Calculated properties

Calculations on Nb₂MnSi₂ (space group P4/mbm) with DFT-r2SCAN (remark: not the ground state) yield a net magnetic moment of 0.6 μB/atom.
With WC, we obtain for DyNi₂P₂ (space group I4/mmm) a net magnetic moment of 0.9 μB/atom.
Calculations on RhPtNiGa (space group F4̄3m) with N12 yield a net magnetic moment of 0.2 μB/atom.
With AM05, we obtain for the (101̄0) CrRhAs surface (space group P6̄2m) (22.1-Å-thick slab) (remark: not the ground state) a net magnetic moment of 1.2 μB/atom.
Calculations on the (112̄0) KHoS₂ surface (space group R3̄m) (8.0-Å-thick slab) with DFT-HSE06 (remark: not the ground state) yield a net magnetic moment of 1.0 μB/atom.
Calculations on the (001) surface of MnAu6Ag2 (space group C2/m) (16.4 Å film) with DFT-r2SCAN yield a net magnetic moment of 0.5 μB/atom.
Calculations on a slab model of the (001) surface of Ba₂CuP₂O₈ (about 13 Å thick, with sulfur in place of the outermost oxygen) with DFT-PBEsol yield a net magnetic moment of 0.1 μB/atom.
Calculations on the (112̄0) Ru₂CoAg surface (space group P3m1) (8.1-Å-thick slab) with DFT-PBEsol yield a net magnetic moment of 0.4 μB/atom.
Calculations on Ba₂VO₄ (space group I4/mmm) with DFT (LDA) yield a net magnetic moment of 0.1 μB/atom.
Calculations on the (110) Sc₄FeAl₃ surface (space group P4/mmm) (9.1-Å-thick slab) with DFT-PBEsol yield a net magnetic moment of 0.1 μB/atom.
Calculations on NbV₃Se₈ (space group Imm2) with rVV10 yield a net magnetic moment of 0.3 μB/atom.
Calculations on FePd₈Ni₂ (space group C2/m) with DFT-PBEsol yield a net magnetic moment of 0.7 μB/atom.